DFT results

the H-abstraction step Mo((CH₃)₃CN)2(N(CH₃)₂)2* → Mo((CH₃)₃CN)2(CH₃NCH₂)(N(CH₃)₂)* + H* on Mo(110) with a CH₃ precoverage of 5.7 per nm² (1.75 nm² of surface per periodic cell) was studied in rev-vdW-DF2 (remark: this method missed its lab check on clean surfaces' barriers; getting through the layer probably has a higher barrier), where its ETS − EIS, with the adsorbed reactant as initial state equals 0.94 eV and its Ea,app (from the gas-phase reactant) equals 0.11 eV.

Within rev-vdW-DF2, the reaction CC(O)CO* → CC(C)O* + O* on Ir(100) (remark: this method missed its lab check) is found to have an ETS − EIS, with the adsorbed reactant as initial state of 1.20 eV.

the reaction Ru(cyclo[CCHCHCHCHCH])(chd)* → Ru(chd)* + cyclo[CCHCHCHCHCH]* on Ru(0001) precovered with 7.5 CO per nm² (1.59 nm² cell, chd: 1,3-cyclohexadiene) was studied in r²SCAN+rVV10//rev-vdW-DF2 (remark: the same calculation in rev-vdW-DF2 missed its lab check on clean surfaces' barriers; an adsorbate's ring lies on the surface, and has nearly left its metal), where its ETS − EIS, with the adsorbed reactant as initial state equals 0.55 eV.

the decomposition of SiH₃CH₃* to CH₃* + SiH₃* on Si-terminated CoSi₂(111) with an overlayer of 16.1 Si atoms nm⁻² (1.12 nm² of surface per periodic cell) was studied in optB88-vdW//rev-vdW-DF2 (remark: the same calculation in rev-vdW-DF2 missed its lab check on clean surfaces' barriers), where its ETS − EIS, with the adsorbed reactant as initial state equals 1.59 eV, its activation barrier for the back reaction starting from separately adsorbed products equals 2.57 eV, its Ea,app (from the gas-phase reactant) equals 1.27 eV and its ΔETS relative to the clean surface (gas-phase reference for both) equals -0.19 eV.

the reaction CH3CCHCCH2* → CH2CCHCCH2* + H* on Al/Cu-terminated η2-CuAl(001) (axes b < c < a) was studied in rev-vdW-DF2 (remark: this method missed its lab check), where its ETS − EIS, with the adsorbed reactant as initial state equals 1.20 eV.

Within rev-vdW-DF2, the formation of Al(CH₃)₂* and Cl* from Al(CH₃)₂Cl* on the Al/Co-terminated CoAl(110) slab with CH₃ preadsorbed at a surface density of 6.6 nm⁻² (0.91 nm² of surface per periodic cell) (remark: this method missed its lab check on clean surfaces' barriers; the layer rearranges into a higher form than its reference, and a lower one may exist; an adsorbed state may be short-lived; the barrier may be too high, as the path starts above the reactants' lowest state; the saddle has no imaginary mode on a rigid slab) is found to have an ETS − EIS, with the adsorbed reactant as initial state of 0.81 eV and an activation barrier for the back reaction starting from separately adsorbed products of 0.69 eV.

the reaction HMe-amd* → Me-amd* + H* on Ni/Si-terminated NiSi(010) (axes b < a < c) (HMe-amd: N,N'-dimethylacetamidine, Me-amd: N,N'-dimethylacetamidinate) was studied in rev-vdW-DF2 (remark: this method missed its lab check), where its ETS − EIS, with the adsorbed reactant as initial state equals 0.86 eV and its Ea,app (from the gas-phase reactant) equals -1.47 eV.

Within rev-vdW-DF2, the reaction SiH₃CH₃* → CH₃* + SiH₃* on the Co/Si termination of CoSi(100) precovered by Cp at 1.9 per nm² (1.56 nm² of surface per periodic cell) (remark: this method missed its lab check on clean surfaces' barriers; it may split as it lands) is found to have an ETS − EIS, with the adsorbed reactant as initial state of 1.06 eV.

the reaction CH3NH2* → CH3NH* + H* on Pt(111) was studied in rev-vdW-DF2 (remark: this method missed its lab check), where its ETS − EIS, with the adsorbed reactant as initial state equals 1.32 eV and its Ea,app (from the gas-phase reactant) equals -0.12 eV.

Within r²SCAN+rVV10//rev-vdW-DF2, the formation of CH₂OH* and H* from adsorbed CH₃OH on (010)-oriented ScSi with Sc/Si surface termination (Miller indices for c < a < b) (remark: the same calculation in rev-vdW-DF2 missed its lab check) is found to have an ETS − EIS, with the adsorbed reactant as initial state of 1.21 eV and an Ea,app (from the gas-phase reactant) of 0.19 eV.

the reaction Rh(C2H4)2(acac)* → Rh(CH3C(O)CHC(CH2)O)(C2H4)2* + H* on Rh(211) precovered with 4.5 Si per nm² (1.78 nm² cell, acac: acetylacetonate) was studied in RPBE//rev-vdW-DF2, where its ETS − EIS, with the adsorbed reactant as initial state equals 0.72 eV and its Ea,app (from the gas-phase reactant) equals 0.81 eV.

Within optB88-vdW//rev-vdW-DF2, the reaction Si2Cl6* → SiCl2SiCl3* + Cl* on Si-terminated PtSi(011) (axes b < a < c) precovered with 5.7 Cl per nm² (1.58 nm² cell) (remark: the same calculation in rev-vdW-DF2 missed its lab check on clean surfaces' barriers; the surface itself rearranges; DFT didn't follow the whole path) is found to have an ETS − EIS, with the adsorbed reactant as initial state of 2.10 eV and an Ea,app (from the gas-phase reactant) of 1.61 eV.

Within RPBE//rev-vdW-DF2, the reaction SiH3CH3* → CH3* + SiH3* on Ni-terminated δ-Ni2Si(100) (axes b < a < c) precovered with 5.7 CO per nm² (1.05 nm² cell) (remark: the layer rearranges into a higher form than its reference, and a lower one may exist; only an estimate, as no saddle converged) is found to have an ETS − EIS, with the adsorbed reactant as initial state of 2.01 eV, an activation barrier for the back reaction starting from separately adsorbed products of 1.39 eV and an Ea,app (from the gas-phase reactant) of 1.55 eV.

the splitting of surface-bound SiHI₃ into surface-bound SiHI₂ and one iodine adatom on the silicon/titanium-terminated (131) face of C54 TiSi₂ (a-axis shortest, c-axis longest) was studied in optB88-vdW//rev-vdW-DF2 (remark: the same calculation in rev-vdW-DF2 missed its lab check; it probably has a faster way to split; further bonds break past the saddle), where its ETS − EIS, with the adsorbed reactant as initial state equals 0.04 eV and its Ea,app (from the gas-phase reactant) equals -2.94 eV.

the reaction Mo((CH3)3CN)2(N(CH3)2)2(NH3)* → Mo((CH3)3CN)2(N(CH3)2)2(NH2)* + H* on Mo/N-terminated β-Mo2N(001) was studied in r²SCAN+rVV10//rev-vdW-DF2 (remark: the same calculation in rev-vdW-DF2 missed its lab check; the program warned about an electronic state; a much lower path may exist), where its ETS − EIS, with the adsorbed reactant as initial state equals 2.62 eV.

Within rev-vdW-DF2, surface decomposition of CH₃CH₂CH₃* to CH₃CHCH₃* + H* on the Al termination of Ni₂Al₃(10-11) (remark: this method missed its lab check) is found to have an ETS − EIS, with the adsorbed reactant as initial state of 1.03 eV and an Ea,app (from the gas-phase reactant) of 0.72 eV.

SiH₃N(CH₃)₂* splitting into N(CH₃)₂* and SiH₃* on the (112) facet of tetragonal WSi₂, Si-terminated, with 14.5 Si per nm² preadsorbed (1.24 nm² of surface per periodic cell) was studied in rev-vdW-DF2 (remark: this method missed its lab check on clean surfaces' barriers; the search may have missed a lower arrangement of the layer), where its ETS − EIS, with the adsorbed reactant as initial state equals 0.49 eV, its Ea,app (from the gas-phase reactant) equals -0.66 eV and its ΔETS relative to the clean surface (gas-phase reference for both) equals 0.05 eV.

Within rev-vdW-DF2, the reaction Hf(CH3O)(MeCp)2(CH3)* → Hf(CH3O)(MeCp)2(CH2)* + H* on Hf/N-terminated HfN(100) (remark: this method missed its lab check) is found to have an ETS − EIS, with the adsorbed reactant as initial state of 1.10 eV and an Ea,app (from the gas-phase reactant) of -1.16 eV.

Within rev-vdW-DF2, the reaction Al(N(CH3)2)2(dmap)* → Al(N(CH3)2)2* + dmap* on Al-terminated NiAl(100) (dmap: 1-dimethylamino-2-propoxide) (remark: this method missed its lab check) is found to have an ETS − EIS, with the adsorbed reactant as initial state of 0.42 eV and an Ea,app (from the gas-phase reactant) of -2.90 eV.

the reaction SiH3CH3* → CH3* + SiH3* on Si-terminated MnP-type RhSi(011) (axes b < a < c) precovered with 12.6 Si per nm² (1.58 nm² cell) was studied in optB88-vdW//rev-vdW-DF2 (remark: the same calculation in rev-vdW-DF2 missed its lab check on clean surfaces' barriers; the search may have missed a lower arrangement of the layer), where its ETS − EIS, with the adsorbed reactant as initial state equals 1.66 eV, its activation barrier for the back reaction starting from separately adsorbed products equals 2.40 eV and its Ea,app (from the gas-phase reactant) equals 1.23 eV.

the splitting of surface-bound SiH₃N(CH₃)₂ into adsorbed SiH₂N(CH₃)₂ and one hydrogen adatom on the silicon-terminated (110) face of Mo₃Si precovered with 17.7 molybdenum atoms per square nanometer (1.35 nm² of surface per periodic cell) was studied in RPBE//rev-vdW-DF2 (remark: it may split as it lands; the saddle is mainly another motion than the bond's breaking), where its ETS − EIS, with the adsorbed reactant as initial state equals 0.42 eV.

Within optB88-vdW//rev-vdW-DF2, the reaction Mo((CH3)3CN)2(N(CH3)2)2* → Mo((CH3)3CN)2(CH3NCH2)(N(CH3)2)* + H* on Si-terminated tetragonal MoSi2(112) precovered with 4.8 H per nm² (1.65 nm² of surface per periodic cell) (remark: the same calculation in rev-vdW-DF2 missed its lab check on clean surfaces' barriers; the barrier may be far too high, as the path may not begin at the reactant's lowest pose; the surface itself rearranges; the layer rearranges into a higher form than its reference, and a lower one may exist) is found to have an ETS − EIS, with the adsorbed reactant as initial state of 1.08 eV, an Ea,app (from the gas-phase reactant) of -1.90 eV and a ΔETS relative to the clean surface (gas-phase reference for both) of -0.03 eV.

the surface step H₂* → 2 H* over Si-terminated NiSi₂(111) carrying 13.0 Ni per nm² (1.15 nm² of surface per periodic cell) was studied in RPBE//rev-vdW-DF2, where its ETS − EIS, with the adsorbed reactant as initial state equals 0.52 eV, its activation barrier for the back reaction starting from separately adsorbed products equals 0.17 eV and its Ea,app (from the gas-phase reactant) equals 0.22 eV.

the reaction Ti(N(CH3)2)2Cl2* → Ti(N(CH3)2)2Cl* + Cl* on Al-terminated γ-TiAl(110) precovered with 6.6 H per nm² (1.37 nm² of surface per periodic cell) was studied in RPBE//rev-vdW-DF2 (remark: the layer rearranges into a lower form than its reference; counts from the reactant's rearranged layer), where its ETS − EIS, with the adsorbed reactant as initial state equals 0.41 eV.

Within r²SCAN+rVV10//rev-vdW-DF2, the Zr(C₂H₅)Br₃* → ZrBr₃* + C₂H₅* step on Al-terminated D0₂₃ ZrAl₃(110) (remark: the same calculation in rev-vdW-DF2 missed its lab check) is found to have an ETS − EIS, with the adsorbed reactant as initial state of 0.61 eV.